Simulation summary

When a Zn atom (bonded to 2 O; to 3 O without the defect; 1.61 Å from the defect) at an O vacancy (charge 0; the missing O was bonded to 2 In and 1 Zn; nearest metals Zn at 1.6 Å, In at 1.9 Å, In at 2.5 Å, Ga at 3.0 Å and Ga at 3.5 Å) in underdense amorphous InGaZnO4 of density 4.75 g/cm³ is calculated with HSE06 on r2SCAN geometries (remark: such values missed their lab check; a learned potential made the glass), the nuclear quadrupole coupling constant C_Q of ⁶⁷Zn is 45.8 MHz.